| crystal | system | method | remark | result |
|---|---|---|---|---|
| the 180° domain wall on (010) in polar orthorhombic (Pca21) Hf0.5Zr0.5O2 | with the tetragonal pattern kept and the polar layers shifted by half a cell, cations ordered in planes that alternate along c, at +2% biaxial strain across the polar axis | HSE06 on r2SCAN+rVV10 geometries | not checked against measurements | computed band gap (of a single domain, on the supercell's k-mesh) 5.59 eV; computed band gap (with the walls, on the supercell's k-mesh) 5.58 eV; valence band edge relative to a single domain's 0.03 eV; conduction band edge relative to a single domain's 0.01 eV |
| wurtzite AlN alloyed with Ca and Ti at 8.33% and 8.33% of the cation sites, respectively | (0001) film, +1% biaxial strain, one Al40Ca4Ti4N48 SQS | HSE06 on r2SCAN+rVV10 geometries | this method missed its lab check | computed band gap (counting any defect levels) 2.96 eV |
| tetragonal (P42/nmc) Hf0.5Zr0.5O2 with In on 3.12% of the cation sites and Ta on 3.12% of the cation sites | stress-free, one quasi-random Hf15Zr15InTaO64 cell | r²SCAN | not checked against measurements | computed band gap (counting any defect levels) 4.44 eV |
| tetragonal HfO2 (P42/nmc) with cation sites 3.12% occupied by Ca and O sites 1.56% vacant for compensation and 1.56% vacant uncompensated | no applied stress, one SQS realization with cell contents Hf31CaO62 | HSE06 on r2SCAN+rVV10 geometries | not checked against measurements; the tetragonal cell is distorted, and is tetragonal only on average | computed band gap (counting any defect levels) 2.38 eV |
| polar orthorhombic (Pca21) HfO2 with Yb on 6.25% of the cation sites and compensating vacancies on 1.56% of the O sites | stress-free, one quasi-random Hf30Yb2O63 cell | HSE06 on r2SCAN+rVV10 geometries | not checked against measurements; 4f levels left out | computed band gap (counting any defect levels) 4.95 eV |
| polar orthorhombic (Pca21) Hf0.5Zr0.5O2 with Al on 3.12% of the cation sites, Y on 3.12% of the cation sites and compensating vacancies on 1.56% of the O sites | stress-free, one quasi-random Hf15Zr15AlYO63 cell, uniform polarization reversal with oxygen crossing the cation planes, through Pbcm | HSE06 on r2SCAN+rVV10 geometries | - | computed band gap (at the transition state) 5.14 eV |
| Gd-substituted GaN in the layered hexagonal phase, kept flat, with Gd at 50% cation-site occupancy | no applied stress, one SQS realization with cell contents Ga24Gd24N48 | HSE06 on r2SCAN+rVV10 geometries | this method missed its lab check; 4f levels left out | computed band gap (counting any defect levels) 2.04 eV |
| antiparallel MoS2/WS2 van der Waals bilayer with stacking sequence AbA/CbC (bottom layer first) | atomic planes listed from the bottom, A/B/C for anions, layers strained to share one in-plane unit cell | r2SCAN+rVV10 | not checked against measurements | computed band gap 1.26 eV |